First-principles data

Within PBEsol+Gutzwiller, tetragonal rutile VO₂ is found to have a ratio of the Gutzwiller effective mass to the band mass of 1.14, a Sommerfeld coefficient γ per formula unit in the Gutzwiller approximation of 9.3 mJ/(mol K²) and a √⟨m_z²⟩ on the most magnetic site (DFT+Gutzwiller) of 1.52 μ_B.